Calculated properties

Formula, Symmetry, Case, Method, Remark, Result, expt.
Fe₇Ga, I4/mmm, -, AM05+SOC, -, average DOS within approximately ±0.2 eV of the Fermi level 0.949 states/eV per atom; largest atomic spin magnetic moment 2.312 μ_B; magnitude of the largest atomic orbital magnetic moment 0.058 μ_B, -
LiAsO2, P4/nmm, -, DD-RSH-CAM, -, energy at which optical absorption first reaches 10 per micrometre 1.938 eV; spectral reflectance at 589 nm 29.11 %; 589 nm refractive index 3.007; extinction coefficient at 589 nm 0.954; 193 nm refractive index 1.510; extinction coefficient at 193 nm 1.292, -
C₂₇H₂₂N₂O, P-1, -, DFT-LDA, -, average electron effective mass 2.58 m_e, -
MgPb₃Se₄, I4/mmm, -, DFT (r2SCAN), -, directionally averaged hole effective mass (harmonic mean) 0.129 m_e; median of the energy distribution of optical transitions 3.138 eV, -
PtSe₄V, C2/m, -, rev-vdW-DF2, -, lattice parameter a 12.68 Å; lattice constant b 3.580 Å; unit-cell edge length c 6.330 Å; density 7.489 g cm⁻³; mean distance to the closest neighbouring atom 2.520 Å; β angle of the conventional unit cell 119.8 degrees, -
Li₂SiTe₄Zn, I-42m, -, DFT (PBEsol), -, V/N 28.3 A^3/atom, -
Fe2CrMn, Fm-3m, -, DFT (PBEsol), without LO-TO splitting, highest Γ-point phonon frequency 269 cm⁻¹, -
NiRu₈, I4/mmm, -, DFT (PBEsol), -, C33 510.9 GPa; C44 250.8 GPa; Hill-averaged Poisson ratio 0.251; v_L (polycrystal) 6.923 km/s; transverse elastic wave velocity in the polycrystal 3.992 km/s; θ_D^el 560.1 K, -
GeMg₃O₈Sn₄, Pm, -, rev-vdW-DF2, -, theoretical minimum vertical band gap 0.939 eV, -
Ni₃Se₄, C2/m, on the lattice of Pd3Se4, HSE12s, -, average DOS within approximately ±0.2 eV of the Fermi level 0.385 states/eV per atom, -
γ-Ni, -, -, WC, -, net magnetic moment μ 0.61 μB/atom, "saturation moment per atom = 0.604 μB (fcc, 0 K)"
tetragonal CaO₃Ti perovskite, -, +1.5% uniaxial strain along [110], r²SCAN+D3(BJ), doubtful, directionally averaged hole effective mass (harmonic mean) 1.974 m_e, -